First-principles data

We ran r2SCAN meta-GGA on α-zirconium oxyphosphate and found that its formation enthalpy is -3.09 eV/atom.

When Bi3ScO6 (R-3) is calculated with r2SCAN meta-GGA, the formation enthalpy is -1.87 eV/atom.

In the lab, HfN (Fm-3m) shows a formation enthalpy of -369 kJ/mol (cubic, 298 K). We ran r2SCAN+rVV10 on rock-salt HfN (Fm-3m) and found that its formation enthalpy is -1.97 eV/atom.

We ran r2SCAN meta-GGA on Ga$_{2}$Al$_{4}$O$_{8}$(O$_{2}$) (#58) and found that its formation enthalpy is -2.61 eV/atom.

We ran r2SCANh on AgBe7Sn8As16 (I-4, no. 82) and found that its formation enthalpy is -0.21 eV/atom.

When LiPH$_{2}$Se$_{2}$ (#12) is calculated with r2SCAN+D4, the formation enthalpy is -0.44 eV/atom.

We ran r2SCAN+U on Ba$_{3}$VO$_{5}$ (#130) and found that its formation enthalpy is -2.94 eV/atom.

When SrPd$_{2}$Zn$_{4}$ (#62) is calculated with r2SCAN meta-GGA, the formation enthalpy is -0.45 eV/atom.

Measurements on Pb3O4 (P42/mbc) find a formation enthalpy of -718 kJ/mol, or -1.06 eV/atom (298 K). We ran r2SCAN meta-GGA on red lead (Pb$_{3}$O$_{4}$) and found that its formation enthalpy is -1.16 eV/atom.

When HfTi2N4 (Cmcm) is calculated with r2SCAN meta-GGA, the formation enthalpy is -1.75 eV/atom.

When La$_{2}$CuTe$_{4}$ (#4) is calculated with r2SCAN+rVV10, the formation enthalpy is -1.37 eV/atom.

We ran HSE06 hybrid DFT on HfAl8C7 (R-3m) and found that its formation enthalpy is -0.28 eV/atom.

When BaCaNdBiO$_{6}$ (#2) is calculated with r2SCAN meta-GGA, the formation enthalpy is -2.56 eV/atom.

When Sr$_{2}$GaSi (#38) is calculated with r2SCAN+rVV10, the formation enthalpy is -0.55 eV/atom.

We ran r2SCAN meta-GGA on Zn$_{7}$Ta$_{8}$MoO$_{28}$ (#1) and found that its formation enthalpy is -2.52 eV/atom.

When NaZnGe (#44) is calculated with r2SCAN meta-GGA, the formation enthalpy is -0.15 eV/atom.

When BiInS2 (R-3m) is calculated with r2SCAN meta-GGA, the formation enthalpy is -0.40 eV/atom.

When MgCo$_{16}$Ge$_{7}$O$_{32}$ (#8) is calculated with HSE06 hybrid DFT, the formation enthalpy is -1.62 eV/atom.

When Ba$_{3}$Pt$_{2}$Bi$_{3}$ (#63) is calculated with r2SCAN+rVV10, the formation enthalpy is -0.90 eV/atom.

When Hg$_{2}$CdSe$_{2}$S (#36) is calculated with r2SCAN meta-GGA, the formation enthalpy is -0.42 eV/atom.

When CdGa4Sb4Se (R3m) is calculated with HSE06 hybrid DFT, the formation enthalpy is -0.34 eV/atom.

We ran r2SCAN meta-GGA on platinum manganese (MnPt) (#123) and found that its formation enthalpy is -0.76 eV/atom.

When Ba$_{3}$Ag$_{4}$Cd$_{4}$ (#71) is calculated with r2SCAN meta-GGA, the formation enthalpy is -0.29 eV/atom.

When Gd$_{3}$Pd$_{2}$ (#55) is calculated with r2SCAN meta-GGA, the formation enthalpy is -0.66 eV/atom.